DFT results

compound  symmetry  case  theory  static permittivity
BaC$_2$ (barium acetylide)  I4/mmm  lattice fixed to that of SrC$_2$  PBE  9.6